Calculated properties

monoclinic Ge₂TeS₂ (space group Cc) by r2SCAN + SOC -> intrinsic thermopower at 900 K with a scattering rate proportional to the density of states 31 μV/K
tetragonal Sr₅Se₄S (space group I4/mmm) by r2SCAN and r2SCAN+rVV10 -> high-frequency dielectric constant 4.64, ε_0 − ε_∞ 5.70, refractive index (RI) 2.15, birefringence Δn 0.002, sub-bandgap reflectance 0.134, clamped-ion polarisability 38.9 Å³ per formula unit
triclinic RuSi₄P₄ (space group P1) by r2SCAN meta-GGA -> average vibrational frequency of the ruthenium atoms 210 cm⁻¹, average vibrational frequency of the silicon atoms 350 cm⁻¹, average vibrational frequency of the phosphorus atoms 338 cm⁻¹
ScGa(BO3)2 (space group R-3), at 600 K by r2SCAN meta-GGA -> heat-carrier mean free path (median) 16 nm, median group velocity of heat-carrying phonons 4.4 km s⁻¹, median lifetime of heat-carrying phonons 3.2 ps